{"formula": "amorphous In-Ga-Zn-O (In:Ga:Zn = 1:4:1)", "case": "Ga atom (neighbours O at 1.81, 1.84, 1.88 and 1.98 Å; nearest metal Zn at 2.82 Å; 2.61 Å from the defect) at interstitial H (charge +1; as a hydroxyl; nearest metals Ga at 2.5 Å, Ga at 2.6 Å, Ga at 2.6 Å, Ga at 3.1 Å and Ga at 3.2 Å)", "xc": "LAK ΔSCF on r²SCAN geometries", "remark": "not checked against measurements; a learned potential made the glass; without the cell's charged background, about 0.2 eV higher per unit of positive charge", "E_B(Ga 2p) − ⟨E_B(Ga 2p, defect-free film)⟩ [eV]": 0.49}
{"formula": "amorphous Al2O3 film on a β-Ga2O3(-201) substrate", "case": "Ga atom (bonded to 1 H at 1.75 Å and 3 O at 1.79 to 1.83 Å; bonded to the added H; 0.5 Å into the β-Ga2O3 from the interface) at an O vacancy with added 2 H (charge +2; 2.4 Å into the β-Ga2O3 from the interface) in a stack", "xc": "r²SCAN ΔSCF on HSE06 geometries", "remark": "atoms' shifts narrowly missed their lab check; one small model of the interface; the glass has partly ordered", "shift in Ga 2p binding energy relative to the average Ga 2p line in pristine β-Ga2O3 [eV]": 0.84}
{"formula": "amorphous In-Ga-O with In:Ga = 2:1", "case": "Ga atom (neighbours O at 1.84, 1.86, 1.86 and 1.89 Å; nearest metal Ga at 3.02 Å), defect-free, quenched sample 8", "xc": "HSE06 ΔSCF on r²SCAN geometries", "remark": "not checked against measurements; a learned potential made the glass", "E_B(Ga 2p) − ⟨E_B(Ga 2p, defect-free film)⟩ [eV]": 0.15}
{"formula": "amorphous InGaZnO4 of low density (4.75 g/cm³)", "case": "Ga atom (neighbours O at 1.82, 1.87, 2.04 and 2.12 Å; H at 1.69 Å; nearest metal Zn at 2.72 Å; 1.67 Å from the defect) at an O vacancy holding one H (charge +1; as H on metal; the missing O was bonded to 2 In and 1 Ga; nearest metals Ga at 1.7 Å, In at 2.2 Å, In at 2.3 Å, Ga at 3.0 Å and Zn at 3.1 Å)", "xc": "HSE06 ΔSCF on r²SCAN geometries", "remark": "not checked against measurements; a learned potential made the glass; without the cell's charged background, about 0.2 eV higher per unit of positive charge", "E_B(Ga 2p) − ⟨E_B(Ga 2p, defect-free film)⟩ [eV]": -0.14}
{"formula": "amorphous In-Ga-Zn oxide (In:Ga:Zn = 1:2:1)", "case": "Ga atom (with a share of the trapped electrons; neighbours O at 1.84, 1.91 and 2.02 Å; nearest metal Ga at 2.43 Å; 2.09 Å from the defect) at an O vacancy holding one H (charge -1; as H on metal; the missing O was bonded to 2 Ga and 1 Zn; nearest metals Ga at 1.4 Å, Ga at 2.1 Å, Zn at 2.6 Å, Ga at 2.9 Å and Ga at 3.1 Å)", "xc": "HSE06 ΔSCF on r²SCAN geometries", "remark": "not checked against measurements; a learned potential made the glass; it may ionize in a larger cell; metals trap two of the electrons, and in HSE06 such forms are almost never as stable as charge +1; without the cell's charged background, about 0.2 eV higher per unit of positive charge", "E_B(Ga 2p) − ⟨E_B(Ga 2p, defect-free film)⟩ [eV]": -0.73}
{"formula": "amorphous In-Ga-O with In:Ga = 1:2", "case": "Ga atom (with a share of the trapped electrons; neighbours O at 1.86, 2.02 and 2.02 Å; nearest metal In at 2.64 Å; 4.79 Å from the defect) at interstitial H (charge -1; as a hydroxyl; nearest metals Ga at 2.4 Å, Ga at 2.5 Å, Ga at 2.8 Å, In at 2.9 Å and In at 3.2 Å)", "xc": "HSE06 ΔSCF on r²SCAN geometries", "remark": "not checked against measurements; a learned potential made the glass; metals trap two of the electrons, and in HSE06 such forms are almost never as stable as charge +1; includes a lasting rearrangement of the glass; without the cell's charged background, about 0.2 eV higher per unit of positive charge", "E_B(Ga 2p) − ⟨E_B(Ga 2p, defect-free film)⟩ [eV]": -0.14}
{"formula": "α-gallium nitride", "case": "(P_N–Be_i) defect complex, charge +2, atom: Ga with 3 N at 1.89 to 2.03 Å, 1 P at 2.20 Å and 1 Be at 2.59 Å, 2.2 Å from the defect", "xc": "HSE06 ΔSCF on r²SCAN geometries", "remark": "such values missed their lab check, which had only other elements", "binding-energy shift of the Ga 2p photoemission peak from its position in the defect-free material [eV]": 0.87}
{"formula": "amorphous In-Ga oxide (In:Ga = 1:5)", "case": "Ga atom (neighbours O at 1.88, 1.91, 1.95, 1.98 and 2.03 Å; nearest metal In at 3.05 Å; 2.95 Å from the defect) at interstitial H (charge +1; as a hydroxyl; nearest metals Ga at 2.4 Å, Ga at 2.5 Å, Ga at 2.9 Å, In at 3.0 Å and Ga at 3.1 Å)", "xc": "HSE06 ΔSCF on r²SCAN geometries", "remark": "not checked against measurements; a learned potential made the glass; includes a lasting rearrangement of the glass; without the cell's charged background, about 0.2 eV higher per unit of positive charge", "E_B(Ga 2p) − ⟨E_B(Ga 2p, defect-free film)⟩ [eV]": -0.32}
{"formula": "corundum (aluminum oxide)", "case": "(Ga_Al–V_O) defect complex, charge -2, atom: Ga with 4 O at 2.13 to 2.73 Å and 3 Al at 2.33 to 2.65 Å, part of the defect", "xc": "PBEsol ΔSCF on r²SCAN geometries", "remark": "such values missed their lab check, which had only other elements", "Ga 2p BE shift referenced to the gallium-on-aluminum defect with charge 0 [eV]": -2.68}
{"formula": "pseudomorphic Al0.25Ga0.75N on GaN(0001)", "case": "Ga atom (bonded to 3 N at 1.88 to 1.89 Å and 1 F at 2.19 Å; bonded to the added F; 0.9 Å into the GaN from the interface at the Ga face (0001) of GaN) at an N vacancy with added F (charge +2; 1.6 Å into the GaN from the interface at the Ga face (0001) of GaN) in a stack", "xc": "r²SCAN ΔSCF on HSE06 geometries", "remark": "atoms' shifts narrowly missed their lab check; one small model of the interface; the alloy is an ordered stand-in", "Ga 2p chemical shift relative to the same atom in the absence of the defect [eV]": 1.54}
{"formula": "amorphous In-Ga-Zn-O (In:Ga:Zn = 3:2:1)", "case": "Ga atom (with a share of the trapped electrons; neighbours O at 1.90 and 1.90 Å; nearest metal Zn at 2.55 Å; 2.42 Å from the defect) at an O vacancy holding one H (charge -1; as H on metal; the missing O was bonded to 2 In and 1 Ga; nearest metals In at 1.9 Å, In at 2.1 Å, Ga at 2.4 Å, Ga at 3.3 Å and Ga at 3.4 Å)", "xc": "LAK ΔSCF on r²SCAN geometries", "remark": "not checked against measurements; a learned potential made the glass; it may ionize in a larger cell; metals trap two of the electrons, and in HSE06 such forms are almost never as stable as charge +1; without the cell's charged background, about 0.2 eV higher per unit of positive charge", "E_B(Ga 2p) − ⟨E_B(Ga 2p, defect-free film)⟩ [eV]": -0.40}
{"formula": "amorphous In-Ga-Zn-O (In:Ga:Zn = 2:1:3)", "case": "Ga atom (neighbours O at 1.81, 1.82, 1.87 and 1.90 Å; nearest metal Zn at 2.80 Å), defect-free, quenched sample 5", "xc": "HSE06 ΔSCF on r²SCAN geometries", "remark": "not checked against measurements; a learned potential made the glass", "E_B(Ga 2p) − ⟨E_B(Ga 2p, defect-free film)⟩ [eV]": 0.19}
{"formula": "zinc-blende gallium phosphide", "sg": "#216", "case": "(Mg_Ga–V_P) defect complex, charge +2, atom: Ga with 3 P at 2.29 to 2.30 Å, 2.9 Å from the defect", "xc": "HSE06 ΔSCF on r²SCAN geometries", "remark": "such values missed their lab check, which had only other elements; one k-point can split like atoms by about 0.3 eV", "binding-energy shift of the Ga 2p photoemission peak from its position in the defect-free material [eV]": 1.26}
{"formula": "amorphous Ga-Zn-O with Ga:Zn = 2:1", "case": "Ga atom (with a share of the trapped electrons; neighbours O at 1.87, 1.92 and 1.98 Å; nearest metal Ga at 2.56 Å; 1.45 Å from the defect) at an O vacancy (charge 0; the missing O was bonded to 2 Ga and 1 Zn; nearest metals Ga at 1.4 Å, Ga at 1.6 Å, Zn at 2.4 Å, Ga at 3.1 Å and Ga at 3.3 Å)", "xc": "HSE06 ΔSCF on r²SCAN geometries", "remark": "not checked against measurements; a learned potential made the glass", "E_B(Ga 2p) − ⟨E_B(Ga 2p, defect-free film)⟩ [eV]": -0.13}
{"formula": "amorphous In-Ga-Zn oxide (In:Ga:Zn = 2:3:1)", "case": "Ga atom (neighbours O at 1.76, 1.76 and 1.79 Å; nearest metal Zn at 2.90 Å; 2.37 Å from the defect) at an O vacancy (charge +2; the missing O was bonded to 2 In and 2 Ga; nearest metals Ga at 2.4 Å, In at 2.5 Å, Ga at 2.6 Å, In at 2.9 Å and In at 3.6 Å)", "xc": "r²SCAN ΔSCF", "remark": "not checked against measurements; a learned potential made the glass; without the cell's charged background, about 0.2 eV higher per unit of positive charge", "E_B(Ga 2p) − ⟨E_B(Ga 2p, defect-free film)⟩ [eV]": 0.72}
{"formula": "Al2O3/In0.5Ga0.5As(001) with the substrate ending in a cation plane", "case": "Ga atom (bonded to 1 O at 1.83 Å and 2 As at 2.40 to 2.49 Å; 0.0 Å from the defect's centre; 0.8 Å into the In0.5Ga0.5As from the interface) at a Ga dangling bond (backed by two As and one O) (charge +1; 0.8 Å into the In0.5Ga0.5As from the interface) in a stack", "xc": "HSE06 ΔSCF", "remark": "atoms' shifts narrowly missed their lab check; one small model of the interface; the alloy is an ordered stand-in", "shift in the gallium 2p core-electron binding energy from its mean inside the pristine In0.5Ga0.5As [eV]": 1.23}
{"formula": "amorphous In-Ga-O with In:Ga = 3:1", "case": "nearest metal to an H on metal at interstitial H (charge -1)", "xc": "HSE06 ΔSCF on r²SCAN geometries", "remark": "not checked against measurements; a learned potential made the glass; without the cell's charged background, about 0.2 eV higher per unit of positive charge; some sites include a lasting rearrangement of the glass; most sites probably have a lower form", "average Ga 2p chemical shift at 8 gallium sites from the mean gallium binding energy in the defect-free film [eV]": -0.34, "Ga 2p CLS (min. of 8 Ga sites, site BE minus average Ga BE in the defect-free film) [eV]": -0.64, "Ga 2p core-level shift (CLS) from the mean Ga 2p BE of the defect-free film, maximum across the 8 sites that are Ga [eV]": 0.06, "Ga 2p core-level shift (CLS) from the mean Ga 2p binding energy of the defect-free film, averaged over the 4 sites with 3 O and 1 H nearest neighbours [eV]": -0.21, "Ga 2p core-level shift (CLS) from the mean Ga 2p binding energy of the defect-free film, averaged over the 4 sites with 4 O and 1 H nearest neighbours [eV]": -0.47}
{"formula": "4H-silicon carbide", "case": "(Ga_Si–H_i) defect complex, 4H polytype, charge 0, on the Si site with 4 C at 1.89 to 1.90 Å, atom: Ga with 1 H at 1.70 Å and 4 C at 1.92 to 2.45 Å, part of the defect", "xc": "r²SCAN ΔSCF", "remark": "such values missed their lab check, which had only other elements", "Ga 2p BE shift referenced to the gallium-on-silicon defect with charge -1 [eV]": 1.31, "initial-state contribution to the Ga 2p core-level shift relative to substitutional Ga on the Si site in charge state -1 [eV]": 1.32, "core-hole screening contribution to the Ga 2p binding-energy shift with respect to substitutional Ga_Si with charge -1 [eV]": -0.01}
{"formula": "amorphous In-Ga-Zn-O (In:Ga:Zn = 1:3:2)", "case": "Ga atom (with a share of the trapped electrons; neighbours O at 1.83, 1.86 and 1.94 Å; nearest metal Ga at 2.39 Å; 1.69 Å from the defect) at an O vacancy (charge 0; the missing O was bonded to 2 Ga and 1 Zn; nearest metals Ga at 1.7 Å, Ga at 1.7 Å, Zn at 2.8 Å, Ga at 3.2 Å and Ga at 3.3 Å)", "xc": "HSE06 ΔSCF on r²SCAN geometries", "remark": "not checked against measurements; a learned potential made the glass", "E_B(Ga 2p) − ⟨E_B(Ga 2p, defect-free film)⟩ [eV]": -0.33}
{"formula": "amorphous In-Ga-Zn-O (In:Ga:Zn = 3:1:2)", "case": "Ga atom (with a share of the trapped electrons; neighbours O at 1.90, 1.91 and 1.92 Å; nearest metal In at 2.63 Å; 1.53 Å from the defect) at an O vacancy with one H 2.8 Å away (charge -1; as H on metal; the missing O was bonded to 1 In, 1 Ga and 2 Zn; the metals nearest to the vacant site are Ga at 1.5 Å, In at 1.8 Å, Zn at 2.7 Å, Zn at 2.9 Å and Zn at 3.0 Å)", "xc": "r²SCAN ΔSCF", "remark": "not checked against measurements; a learned potential made the glass; it may ionize in a larger cell; metals trap two of the electrons, and in HSE06 such forms are almost never as stable as charge +1; without the cell's charged background, about 0.2 eV higher per unit of positive charge", "E_B(Ga 2p) − ⟨E_B(Ga 2p, defect-free film)⟩ [eV]": -0.66}
{"formula": "GaN capped with Si3N4 on its polar surfaces", "case": "Ga atom (bonded to 4 N at 1.84 to 2.03 Å; 1.8 Å from the defect's centre; 1.3 Å into the GaN from the interface at the N face (000-1) of GaN) at an N dangling bond (backed by three Ga) (charge -1; 0.8 Å into the GaN from the interface at the N face (000-1) of GaN) in a stack", "xc": "HSE06 ΔSCF", "remark": "atoms' shifts narrowly missed their lab check; one small model of the interface", "Ga 2p chemical shift relative to the same atom in the absence of the defect [eV]": -1.02}
{"formula": "wurtzite aluminum nitride", "case": "(Ga_Al–Hf_Al) defect complex, charge +1, atom: Ga with 4 N at 1.93 to 1.97 Å, part of the defect", "xc": "PBEsol ΔSCF on r²SCAN geometries", "remark": "such values missed their lab check, which had only other elements", "Ga 2p BE shift referenced to the gallium-on-aluminum defect with charge 0 [eV]": 0.55}
{"formula": "amorphous-phase Ga2O3", "case": "Ga atom (with a share of the trapped electrons; neighbours O at 1.88, 1.95 and 1.97 Å; nearest metal Ga at 2.42 Å; 1.38 Å from the defect) at an O vacancy with one H 2.1 Å away (charge -1; as H on metal; the missing O was bonded to 3 Ga; the metals nearest to the vacant site are Ga at 1.4 Å, Ga at 1.6 Å, Ga at 2.2 Å, Ga at 3.2 Å and Ga at 3.6 Å)", "xc": "LAK ΔSCF on r²SCAN geometries", "remark": "not checked against measurements; a learned potential made the glass; metals trap two of the electrons; without the cell's charged background, about 0.2 eV higher per unit of positive charge", "E_B(Ga 2p) − ⟨E_B(Ga 2p, defect-free film)⟩ [eV]": -0.26}
{"formula": "Al2O3 on (0001)-oriented Al0.25Ga0.75N", "case": "Ga atom (bonded to 3 N at 1.92 to 1.95 Å and 1 S at 2.26 Å; bonded to the added S; 1.7 Å into the Al0.25Ga0.75N from the interface at the N face (000-1) of Al0.25Ga0.75N) at an N dangling bond (backed by two Ga and one Al) with S in place of the N (charge 0; 0.6 Å into the Al0.25Ga0.75N from the interface at the N face (000-1) of Al0.25Ga0.75N) in a stack", "xc": "PBEsol ΔSCF on HSE06 geometries", "remark": "atoms' shifts narrowly missed their lab check; one small model of the interface; the glass has partly ordered", "Ga 2p chemical shift relative to the same atom in the absence of the defect [eV]": 0.06, "Ga 2p ΔBE, initial-state part (with defect minus without, same atom) [eV]": 0.23, "Ga 2p ΔBE, final-state part (with defect minus without, same atom) [eV]": -0.17}
{"formula": "amorphous Ga-Zn-O with Ga:Zn = 5:1", "case": "nearest metal to an H on metal at interstitial H (charge -1)", "xc": "LAK ΔSCF on r²SCAN geometries", "remark": "not checked against measurements; a learned potential made the glass; without the cell's charged background, about 0.2 eV higher per unit of positive charge; some sites include a lasting rearrangement of the glass; most sites probably have a lower form", "average Ga 2p chemical shift at 26 gallium sites from the mean gallium binding energy in the defect-free film [eV]": -0.22, "Ga 2p CLS (min. of 26 Ga sites, site BE minus average Ga BE in the defect-free film) [eV]": -0.76, "Ga 2p core-level shift (CLS) from the mean Ga 2p BE of the defect-free film, maximum across the 26 sites that are Ga [eV]": 0.29, "Ga 2p core-level shift (CLS) from the mean Ga 2p binding energy of the defect-free film, averaged over the 11 sites with 3 O and 1 H nearest neighbours [eV]": -0.03, "Ga 2p core-level shift (CLS) from the mean Ga 2p binding energy of the defect-free film, averaged over the 13 sites with 4 O and 1 H nearest neighbours [eV]": -0.34, "average Zn 2p chemical shift at 6 zinc sites from the mean zinc binding energy in the defect-free film [eV]": 0.01}
{"formula": "SiO2 on (1-100)-oriented GaN", "case": "Ga atom (bonded to 3 N at 1.97 to 2.07 Å and 1 Ga at 2.65 Å; 1.9 Å from the defect's centre; 4.5 Å into the GaN from the interface) (the lower in binding energy of 2 such) at an N vacancy (charge -1; 3.4 Å into the GaN from the interface) in a stack", "xc": "PBEsol ΔSCF on HSE06 geometries", "remark": "atoms' shifts narrowly missed their lab check; one small model of the interface", "shift in the gallium 2p core-electron binding energy from its mean inside the pristine GaN [eV]": -0.84, "Ga 2p core-level shift in the initial-state approximation, relative to the average for atoms inside the GaN in the absence of the defect [eV]": -0.41, "total Ga 2p BE shift minus its initial-state part (ref. mean line inside defect-free GaN) [eV]": -0.43}
{"formula": "zinc-blende GaSb", "sg": "F-43m", "case": "vacancy of Ga next to interstitial H, charge -2, atom: Ga with 4 Sb at 2.63 to 2.69 Å, 4.2 Å from the defect", "xc": "HSE06 ΔSCF on r²SCAN geometries", "remark": "such values missed their lab check, which had only other elements; one k-point can split like atoms by about 0.3 eV", "binding-energy shift of the Ga 2p photoemission peak from its position in the defect-free material [eV]": -0.52}
{"formula": "amorphous Ga-Zn-O with Ga:Zn = 1:1", "case": "nearest metal to an H on metal at an O vacancy holding two H (charge +2)", "xc": "HSE06 ΔSCF on r²SCAN geometries", "remark": "not checked against measurements; a learned potential made the glass; without the cell's charged background, about 0.2 eV higher per unit of positive charge; some sites include a lasting rearrangement of the glass", "average Ga 2p chemical shift at 7 gallium sites from the mean gallium binding energy in the defect-free film [eV]": 0.44, "Ga 2p CLS (min. of 7 Ga sites, site BE minus average Ga BE in the defect-free film) [eV]": 0.06, "Ga 2p core-level shift (CLS) from the mean Ga 2p BE of the defect-free film, maximum across the 7 sites that are Ga [eV]": 0.70}
{"formula": "amorphous In-Ga-Zn oxide (In:Ga:Zn = 1:1:4)", "case": "Ga atom (neighbours O at 1.80, 1.81, 1.83 and 1.84 Å; nearest metal Zn at 2.99 Å), defect-free, quenched sample 5", "xc": "HSE06 ΔSCF on r²SCAN geometries", "remark": "not checked against measurements; a learned potential made the glass", "E_B(Ga 2p) − ⟨E_B(Ga 2p, defect-free film)⟩ [eV]": -0.32}
{"formula": "amorphous In-Ga-O with In:Ga = 1:1", "case": "Ga atom (with a share of the trapped electrons; neighbours O at 1.87, 1.97 and 2.04 Å; nearest metal Ga at 2.54 Å; 3.99 Å from the defect) at an O vacancy holding one H (charge -1; as H on metal; the missing O was bonded to 2 In and 2 Ga; nearest metals Ga at 1.9 Å, In at 2.1 Å, In at 2.2 Å, Ga at 2.3 Å and Ga at 3.6 Å)", "xc": "HSE06 ΔSCF on r²SCAN geometries", "remark": "not checked against measurements; a learned potential made the glass; metals trap two of the electrons, and in HSE06 such forms are almost never as stable as charge +1; without the cell's charged background, about 0.2 eV higher per unit of positive charge", "E_B(Ga 2p) − ⟨E_B(Ga 2p, defect-free film)⟩ [eV]": -0.57}
{"formula": "CuAu-I ordered InGaAs2", "sg": "P-4m2", "case": "Te on As's site, In and Ga in alternate (001) planes (the real alloy is mostly random), charge +1, atom: Ga with 3 As at 2.44 to 2.45 Å and 1 Te at 2.73 Å, 2.7 Å from the defect", "xc": "PBEsol ΔSCF on r²SCAN geometries", "remark": "such values missed their lab check, which had only other elements; one k-point can split like atoms by about 0.3 eV", "binding-energy shift of the Ga 2p photoemission peak from its position in the defect-free material [eV]": 0.40}
{"formula": "Al2SiO5 on (0001)-oriented GaN", "case": "Ga atom (bonded to 4 N at 1.86 to 1.98 Å; 1.9 Å from the defect's centre; 1.7 Å into the GaN from the interface at the N face (000-1) of GaN) at an N dangling bond (backed by three Ga) (charge -1; 1.1 Å into the GaN from the interface at the N face (000-1) of GaN) in a stack", "xc": "HSE06 ΔSCF", "remark": "atoms' shifts narrowly missed their lab check; one small model of the interface", "shift in the gallium 2p core-electron binding energy from its mean inside the pristine GaN [eV]": -0.80}